DFT results

hybrid DFT (HSE06) predicts that K2CdFeF6 (I4/mmm) has a size of the largest magnetic moment inside any iron atomic sphere of 3.44 μB.